non-crystalline Si3N4 with 4.3 surface NH2 and 4.3 surface NH per square nanometer, reaction Si(NCO)4 → SiC4N4O4* (in which the surface's Si-N bond parts), in-plane cell area 1.16 nm²
functional: ωB97M-V//r2SCAN+rVV10
remark: r2SCAN+rVV10 missed its lab check on barriers; its edge-sharing tetrahedra may be unusually reactive; one patch of a glass that a learned potential made; the reference surface relaxed to a lower form; the slab has a lower form; the surface rearranged as it relaxed
transition-state energy (relative to the separated reactants): -0.19 eV

amorphous HfO2 with 6.7 OH/nm², reaction Hf(NMe2)4 → HfC8H24N4(H)* (in which the surface's O-H bond parts, with what it took from the surface in brackets; Hf(NMe2)4 = tetrakis(dimethylamido)hafnium) at a full inhibitor layer of octylphosphonic acid (bound by OctPO3H2 + OH* → PC8H17O3* + H* + H2O; 5.0 per nm²), less one molecule per cell,, in-plane cell area 1.19 nm²
functional: r2SCAN+rVV10
remark: not checked against measurements; from a constrained structure, not a true saddle; one patch of a glass that a learned potential made; the reference layer relaxed to a lower form
transition-state energy (relative to the separated reactants): 2.80 eV
activation barrier (from the adsorbed state): 3.53 eV

bare platinum(111), reaction Hf(NMe2)4 → Hf(NMe2)3* + NMe2* (Hf(NMe2)4 = tetrakis(dimethylamido)hafnium) at a full inhibitor layer of pyridine (bound by pyridine → C5H4N* + ½ H2; 4.2 per nm²), less one molecule per cell,, in-plane cell area 1.67 nm²
functional: r2SCAN+rVV10
remark: not checked against measurements; from a constrained structure, not a true saddle
transition-state energy (relative to the separated reactants): 1.46 eV
activation barrier (from the adsorbed state): 2.44 eV
shift of the transition-state energy by the inhibitor (inhibited less uninhibited surface, each at its best site): 4.84 eV

Ru(0001) surface covered by disordered RuO2 with 3.8 OH/nm² (Ru native-oxide model), reaction [C6H5N]H* + Ru(EtCp)2 → [C6H5N]Ru(EtCp)* + EtCpH (Ru(EtCp)2 = bis(ethylcyclopentadienyl)ruthenium) at a full inhibitor layer of aniline (bound by aniline + OH* → C6H6N* + H2O; 3.8 per nm²), less one molecule per cell,, in-plane cell area 1.57 nm²
functional: rev-vdW-DF2//r2SCAN+rVV10
remark: not checked against measurements; its electronic state is in doubt; one patch of a glass that a learned potential made
transition-state energy (relative to the separated reactants): 2.26 eV
activation barrier (from the adsorbed state): 3.38 eV
reaction energy (from the separated reactants to the adsorbed products): 1.22 eV
reaction energy (from the separated reactants to the separated products): 0.95 eV